| crystal | case | theory | boron–fluorine distance for the bond that the reaction forms [Å] | Mayer bond order of the B–F bond formed in the reaction |
|---|---|---|---|---|
| entrance-channel complex of the gas-phase WH2F4 + BH3 → WH3F3 + BH2F exchange reaction | singlet state | ωB97X-D3(BJ) | 2.73 | 0.00 |